Simulation summary

* MgRhAsO6 (space group P-31c): r2SCAN shifted to the HSE06 gap theoretical absorption onset relative to the band gap 0.34 eV, absorption threshold for vertical transitions at α = 10 μm⁻¹ 1.12 eV, direct-transition absorption coefficient α(589 nm) 22 per μm, ideal solar cell efficiency for a 0.5 μm thick absorber with direct absorption only 18.5 %
* VCsSeS2 (space group P-1): r2SCAN+rVV10 shifted to the HSE06 gap theoretical absorption onset relative to the band gap 0.14 eV, absorption threshold for vertical transitions at α = 10 μm⁻¹ 1.77 eV, direct-transition absorption coefficient α(589 nm) 7.2 per μm, ideal solar cell efficiency for a 0.5 μm thick absorber with direct absorption only 25.1 %
* K3CeBi2Se6 (space group C2/m): r2SCAN+rVV10 shifted to the HSE06 gap theoretical absorption onset relative to the band gap 1.63 eV, absorption threshold for vertical transitions at α = 10 μm⁻¹ 4.53 eV, direct-transition absorption coefficient α(589 nm) 0.00 per μm, ideal solar cell efficiency for a 0.5 μm thick absorber with direct absorption only 1.2 %
* Ce2Ba2O5 (space group C2/m): r2SCAN+U shifted to the HSE06 gap theoretical absorption onset relative to the band gap 0.12 eV, absorption threshold for vertical transitions at α = 10 μm⁻¹ 5.73 eV, direct-transition absorption coefficient α(589 nm) 0.00 per μm, ideal solar cell efficiency for a 0.5 μm thick absorber with direct absorption only 14.5 %
* Pa2MnNa2Se6 (space group C2/m): r2SCAN+rVV10 shifted to the HSE06 gap theoretical absorption onset relative to the band gap 0.11 eV, direct-transition absorption coefficient α(589 nm) 0.56 per μm, ideal solar cell efficiency for a 0.5 μm thick absorber with direct absorption only 18.4 %
* HgZr2Br4 (space group C2/m): r2SCAN+rVV10 shifted to the HSE06 gap theoretical absorption onset relative to the band gap 0.10 eV, direct-transition absorption coefficient α(589 nm) 8.9 per μm
* Rh2FeBa4O9 (space group P321): r2SCAN+U shifted to the HSE06 gap theoretical absorption onset relative to the band gap 0.15 eV, direct-transition absorption coefficient α(589 nm) 22 per μm
* Li2CeBiS4 (space group P2/m): r2SCAN shifted to the HSE06 gap theoretical absorption onset relative to the band gap 0.46 eV, ideal solar cell efficiency for a 0.5 μm thick absorber with direct absorption only 3.7 %
* CoRhF6 (space group P-1): r2SCAN+U shifted to the HSE06 gap theoretical absorption onset relative to the band gap 0.00 eV, absorption threshold for vertical transitions at α = 10 μm⁻¹ 1.16 eV, direct-transition absorption coefficient α(589 nm) 0.062 per μm, ideal solar cell efficiency for a 0.5 μm thick absorber with direct absorption only 29.8 %
* C16H13Cl2P (space group P-1): r2SCAN+rVV10 shifted to the HSE06 gap theoretical absorption onset relative to the band gap 0.27 eV
* Ce2LiNaS4 (space group Imma): r2SCAN shifted to the HSE06 gap theoretical absorption onset relative to the band gap 0.16 eV, absorption threshold for vertical transitions at α = 10 μm⁻¹ 5.14 eV, direct-transition absorption coefficient α(589 nm) 0.00 per μm, ideal solar cell efficiency for a 0.5 μm thick absorber with direct absorption only 9.3 %
* NiNaRb2F6 (space group I4/mmm): r2SCAN+U shifted to the HSE06 gap theoretical absorption onset relative to the band gap 0.08 eV, absorption threshold for vertical transitions at α = 10 μm⁻¹ 5.23 eV, ideal solar cell efficiency for a 0.5 μm thick absorber with direct absorption only 2.2 %
* C17H15ClO (space group P-1): r2SCAN+rVV10 shifted to the HSE06 gap theoretical absorption onset relative to the band gap 0.24 eV